Q: What does transition-state theory on rev-vdW-DF2//r2SCAN+rVV10 give for the reaction PH3(g) → PH2* + H* (dissociative adsorption) at the two atoms of one dimer (bare Ge and bare Ge) on clean silicon (001) surface with a 2×1 reconstruction (periodic surface cell, 2.36 nm²) (remark: r2SCAN+rVV10 missed its lab check on barriers; the adsorbed state is at another site)?
A: The log10 of the surface reaction rate constant in s⁻¹, starting from the adsorbed state, at 400 °C is 4.9, the log10 of the surface reaction rate constant in s⁻¹, starting from the adsorbed state, at 600 °C is 6.6, the log10 of the surface reaction rate constant in s⁻¹, starting from the adsorbed state, at 800 °C is 7.7 and the log10 of the surface reaction rate constant in s⁻¹, starting from the adsorbed state, at 1000 °C is 8.5.

Task: estimate the r2SCAN with semicore states result for an In atom (bonded to 5 O at 2.02 to 2.21 Å) in a-In–Ga–Zn–O with cation ratio In:Ga:Zn = 3:1:2 (defect-free, melt-quenched sample 5) (remark: such values missed their lab check, which had only other elements; a learned potential made the glass).
Answer: ¹¹⁵In nuclear quadrupole coupling constant (C_Q) 155 MHz

Task: estimate the HSE06 on r2SCAN+rVV10 geometries result for a freestanding (011)-oriented ZrO₂ thin film 8 cation layers thick, cut from the ferroelectric orthorhombic Pca2_1 phase (P ∥ c, OH⁻(ads) on the P+ face and H⁺(ads) on the P− face, 2 of each per 38 Å² cell) (remark: not checked against measurements; sensitive to the arrangement of H; the k-mesh can miss a band edge).
Answer: ionization energy (IE) of the surface toward which the polarization points 6.41 eV, ionization potential of the negatively polarized surface 5.79 eV, electron affinity of the positive polar surface 1.75 eV, EA (negative polar face) 1.12 eV and calculated band-gap energy (counting any surface states) 4.67 eV

Task: estimate the r2SCAN with half a core hole result for an O atom (of a hydroxyl; neighbours Ga at 1.91 Å (which has 5 O), Ga at 1.95 Å (5 O); H at 0.978 Å; 0.98 Å from the defect) at interstitial H (charge +1; as a hydroxyl; nearest metals Ga at 2.4 Å, In at 2.5 Å, Ga at 2.5 Å, In at 2.6 Å and In at 3.3 Å) in amorphous indium-gallium oxide (3:1 In:Ga) (broadening = 1 eV, energy calibrated to expt. ZnO peak) (remark: such values missed their lab check; a learned potential made the glass).
Answer: oxygen K-edge photoabsorption onset (defined by σ reaching 0.25 Mb) 534.48 eV, E_centroid (O K-edge XAS, 528–548 eV) 540.79 eV, O K-edge NEXAFS peak position (1st of 4) 536.8 eV, energy of the 2nd of 4 peaks in the O K-edge XANES 539.7 eV, hν at O K-edge XAS peak 3 of 4 543.7 eV and energy position of peak 4 of 4 in the O K-edge X-ray absorption near-edge structure 546.9 eV

Q: What does DFT-HSE06 give for phosphorus diffusing interstitially in polar orthorhombic HfO₂ in Pca2₁, No. 29 (path: the lowest for long-range travel along one line, charge -1) (remark: a rival form or path lies close; not checked against measurements)?
A: The lowest principal value of the elastic dipole difference, saddle point minus orientation-averaged ground state (positive = expansive) is -19.7 eV, the intermediate principal value of the saddle-point elastic dipole tensor relative to the orientation-averaged ground state (positive = expansive) is -2.7 eV and the largest principal value of the saddle-point elastic dipole tensor relative to the orientationally averaged ground-state dipole tensor (positive for lattice expansion) is 13.7 eV.

Q: What does ωB97M-V with measured sublimation enthalpies and rev-vdW-DF2's formation energy of the solid give for the reaction Ru(Me-amd)2(CO)2(g) + SiH3CH3(g) → RuSi(s) + 2 CH3NCCH2(g) + 2 HCN(g) + 2 CO(g) + 4 H2(g) + CH4(g) (Me-amd: N,N'-dimethylacetamidinate) (remark: this method missed its lab check)?
A: The change in enthalpy on reaction, ΔH, at 298 K is 5.29 eV.

Q: What does PBE0-D3(BJ) give for gaseous SnMe2(OH)2?
A: The molecular dipole moment is 1.41 D, the HOMO level is -7.98 eV, the calculated HOMO/LUMO gap, ΔE_H-L is 7.28 eV, the ZPE is 258.1 kJ/mol, the standard-state entropy at 298 K is 406 J/(mol K) and the harmonic wavenumber of the strongest infrared band is 608 1/cm.

Q: What does ωB97M-V//r2SCAN+rVV10 give for the reaction La* + F* + HBr(g) → LaBr* + HF(g) at a top La atom (originally bonded to 9 F) on LaF3(0001) (1.33 nm² cell) (remark: not checked against measurements)?
A: The reaction energy ΔE for taking up the ligand is -0.29 eV.

Q: What does r2SCAN+rVV10 give for an individual nickel adatom on the surface of monolayer 1T-HfS₂?
A: The nearest-neighbour distance to S at the saddle point for the most facile hop is 2.08 angstrom, the height above the topmost atom of the clean surface at the saddle point of the lowest-barrier hop is 0.66 angstrom, the Bader charge at the transition state for the most favourable hop is 0.25 e and the magnitude of the adatom's Hirshfeld spin moment at the transition state of the lowest-barrier hop is 0.00 μ_B.

Task: estimate the scalar-relativistic r2SCAN result for the argon–platinum neutral-atom pair in isolation (lowest-energy electronic state found).
Answer: ΔE from the lowest to the next-lowest electronic configuration found at R = 0.35 Å 0.93 eV, ΔE from the lowest to the next-lowest electronic configuration found at R = 0.4 Å 0.85 eV, ΔE from the lowest to the next-lowest electronic configuration found at R = 2.2 Å 0.48 eV, ΔE from the lowest to the next-lowest electronic configuration found at R = 2.4 Å 0.02 eV, ΔE from the lowest to the next-lowest electronic configuration found at R = 2.6 Å 0.04 eV and ΔE from the lowest to the next-lowest electronic configuration found at R = 2.8 Å 0.04 eV

Task: estimate the optB88-vdW//rev-vdW-DF2 result for surface decomposition of SiHCl₃* to SiCl₃* + H* on the Si termination of NiSi₂(111) (remark: not checked against measurements).
Answer: reaction energy with each species adsorbed separately -0.78 eV

Q: What does HSE06 (relaxed in HSE06) give for hydrogen interstitial in low-density a-InGaZnO₄ with a density of 5.53 g cm⁻³ (remark: a learned potential made the glass; not checked against measurements; the RPA puts such levels lower in energy)?
A: The standard deviation σ over samples of the transition energy level ε(+1/-1), based on the energetically preferred site of each charge state, with q = -1 limited to hydride geometries is 0.10 eV.